{"formula": "polar orthorhombic (Pca21) ZrO2 with Ca on 6.25% of the cation sites and compensating vacancies on 3.12% of the O sites", "case": "(001) film at 0% biaxial strain, one quasi-random Zr30Ca2O62 cell", "xc": "r²SCAN+rVV10", "remark": "the polar phase is strongly distorted", "crystal volume per cation-sublattice site [Å3]": 34.12, "mean polar shift of the anions from ideal fluorite positions [Å]": 0.179, "(σxx + σyy)/2 with z along the plane normal, tensile positive [GPa]": 0.0}
{"formula": "SiO₂(101) (α-cristobalite, 4.9 single silanols/nm²)", "case": "band of the Si-O stretch of OH bonded to Ir and Si (one mode per cell) at the reacting site after the step O-H* + Ir(EtCp)(cod) → O-Ir(cod)* + EtCpH (cod = 1,5-cyclooctadiene), 1.6 nm² supercell", "xc": "GGA-PBEsol", "remark": "not checked against measurements; another conformer than in r2SCAN+rVV10; the product may have lower forms; rough, from few k-points", "IR band intensity per simulation cell (sum over both field directions parallel to the surface) [km/mol]": 250}
{"formula": "SiO₂/4H-SiC(11-20) stack", "case": "Si atom (bonded to 2 O at 1.65 to 1.68 Å, 1 C at 1.88 Å and 1 Si at 2.37 Å; 1.5 Å from the defect's centre; 0.7 Å into the amorphous SiO2 from the interface) at an O vacancy (charge -2; 2.0 Å into the amorphous SiO2 from the interface) in a stack", "xc": "PBEsol ΔSCF on HSE06 geometries", "remark": "atoms' shifts narrowly missed their lab check; one small model of the interface; its carriers may lie in a trap of the stack's own; the defect has rebonded away from its first site; the frozen core made Si's shifts 12% too large in test molecules; includes this model's interface dipole", "Si 2p core-level shift (CLS) referenced to the average binding energy inside the 4H-SiC with the defect absent [eV]": -0.10, "initial-state component of the Si 2p binding-energy shift, referenced to the average peak position inside pristine 4H-SiC [eV]": -0.58, "final-state (FS) part of the silicon 2p photoemission line shift from the interior average of the 4H-SiC in the absence of the defect [eV]": 0.48}
{"formula": "Ga-Zn-O in the amorphous phase (Ga:Zn at. ratio 5:1)", "case": "O atom (bonded to 2 Ga and 1 Zn; 3.78 Å from the defect) at interstitial H (charge -1; as a hydroxyl; nearest metals Ga at 2.5 Å, Ga at 2.5 Å, Ga at 2.5 Å, Zn at 2.6 Å and Ga at 3.2 Å)", "xc": "r²SCAN", "remark": "such values missed their lab check; a learned potential made the glass; metals trap two of the electrons; the sign means little, as η is near 1", "nuclear quadrupole coupling constant C_Q of ¹⁷O [MHz]": -4.39, "quadrupolar asymmetry parameter ηQ": 0.95}